Calculated properties

DFT-r2SCAN predicts that tetragonal As1 P1 Pd2 Sr1 (I4/mmm, no. 139) has an unscreened free-carrier plasma energy ħω_p of 3.96 eV, a minimum principal-axis bare plasma energy ħω_p,min of 1.79 eV, a lowest plasmon energy of 14.93 eV, a plasmonic FOM (−Re ε/Im ε) at 633 nm of 0.19, an α_s (opaque sample) of 44 % and a T_vis of a 10 nm film of 41 %.